Computed values

## Hg6Si2O7, Zn_Hg center (site 2 of 2) in a sheet, dopant: Zn, 16.7%
PBE results
thickness between the outermost atoms: 4.451 Å
mean shortest interatomic distance from the doping site: 1.881 Å
relative change in area per atom: -4.519 %

## HfTe2, neutral Vac_Te center in a sheet, 36 atoms/cell
PBEsol results
thickness between the outermost atoms: 3.773 Å
average outward relaxation of the first-neighbor shell around the defect: 0.400 Å
maximum change in position of a host atom: 0.402 Å

## Ga2SeS, neutral Vac_Ga center (next to 1 Ga and 3 Se) in a sheet, 36 atoms/cell
PBEsol results
thickness between the outermost atoms: 4.996 Å
average outward relaxation of the first-neighbor shell around the defect: -0.690 Å
maximum change in position of a host atom: 1.018 Å

## SiP, neutral Si_P center (site 3 of 3) in a sheet, 36 atoms/cell
r2SCAN results
thickness between the outermost atoms: 4.673 Å
average outward relaxation of the first-neighbor shell around the defect: 0.060 Å
maximum change in position of a host atom: 0.120 Å

## GeSe, Tl_Ge center in a sheet, dopant: Tl, 25%
PBEsol results
thickness between the outermost atoms: 2.963 Å
doped-site bond distance d_avg, averaged over the 3 nearest neighbours: 2.864 Å
relative change in area per atom: 2.217 %

## H2Al2SO3, neutral Vac_O center (site 3 of 3) in a sheet, 32 atoms/cell
PBEsol results
thickness between the outermost atoms: 5.880 Å
average outward relaxation of the first-neighbor shell around the defect: -1.003 Å
maximum change in position of a host atom: 1.007 Å

## GaSe, As_Se center in a sheet, dopant: As, 5.56%
PBE results
thickness between the outermost atoms: 4.851 Å
doped-site bond distance d_avg, averaged over the 3 nearest neighbours: 2.444 Å
relative change in area per atom: 0.998 %

## NiH, (001) film, ~7 Å thick, outermost Ni replaced by V
PBE results
thickness between the outermost atoms: 7.210 Å
minimum distance d_min from a substitution site to any atom in the rest of the slab: 1.987 Å

## AlN, neutral Vac_Al center in a sheet, 32 atoms/cell
PBE results
thickness between the outermost atoms: 0.000 Å
average outward relaxation of the first-neighbor shell around the defect: 0.104 Å
maximum change in position of a host atom: 0.104 Å

## Ge2PBr, neutral Br vacancy in a sheet, under +2% of biaxial strain in its plane, 32-atom cell
PBEsol results
thickness between the outermost atoms: 8.345 Å
average outward relaxation of the first-neighbor shell around the defect: -0.294 Å
maximum change in position of a host atom: 0.464 Å

## C, B_C center in a sheet, doped with 5.56% boron, biaxially strained in-plane by +2%
PBEsol results
thickness between the outermost atoms: 0.000 Å
doped-site bond distance d_avg, averaged over the 3 nearest neighbours: 1.508 Å
relative change in area per atom: 0.000 %

## TlGaSeTe, As_Te center in a sheet, dopant: As, 11.1%
PBEsol results
thickness between the outermost atoms: 5.309 Å
doped-site bond distance d_avg, averaged over the 3 nearest neighbours: 2.638 Å
relative change in area per atom: -2.361 %